{"formula": "LiBa2Mg2Al5N8", "sg": "P42/m", "xc": "HSE06", "magnetization M [μ_B/atom]": 0.00}
{"formula": "BaTaO3", "sg": "P63/mmc", "xc": "r2SCAN", "magnetization M [μ_B/atom]": 0.00}
{"formula": "Sc2MoC2Cl", "sg": "P63/mmc", "xc": "r2SCAN", "magnetization M [μ_B/atom]": 0.00}
{"formula": "KZr4Ni2P3Te2", "sg": "R-3m", "xc": "r2SCAN", "magnetization M [μ_B/atom]": 0.00}
{"formula": "BiRhO3", "sg": "R3c", "xc": "r2SCAN", "magnetization M [μ_B/atom]": 0.00}
{"formula": "Mn4MoN5", "sg": "I4/m", "xc": "r2SCAN", "magnetization M [μ_B/atom]": 0.00}
{"formula": "Mg3ZnO3(OH)F", "sg": "P-3m1", "xc": "HSE06+D3", "magnetization M [μ_B/atom]": 0.00}
{"formula": "AgCo2Se4", "sg": "Fd-3m", "xc": "r²SCAN+rVV10", "magnetization M [μ_B/atom]": 0.00}
{"formula": "CuGaTeS", "sg": "Cc", "xc": "r²SCAN+rVV10", "magnetization M [μ_B/atom]": 0.00}
{"formula": "Ba6Hf4O13", "sg": "P4/mmm", "xc": "r2SCAN", "magnetization M [μ_B/atom]": 0.00}
{"formula": "Ag7Nb8O24", "sg": "R3", "xc": "r2SCAN", "magnetization M [μ_B/atom]": 0.03}
{"formula": "TlAs", "sg": "F-43m", "xc": "r²SCAN+rVV10", "magnetization M [μ_B/atom]": 0.00}
{"formula": "CsNb3Sn5", "sg": "P6/mmm", "xc": "r²SCAN+rVV10", "magnetization M [μ_B/atom]": 0.00}
{"formula": "Rh4Pd4Zn6Te", "sg": "P4mm", "xc": "r2SCAN", "magnetization M [μ_B/atom]": 0.00}
{"formula": "Hf3PbC2Bi", "sg": "P2/m", "xc": "r2SCAN", "magnetization M [μ_B/atom]": 0.00}
{"formula": "Li2Ca2MgSiN4", "sg": "P21/m", "xc": "r2SCAN", "magnetization M [μ_B/atom]": 0.00}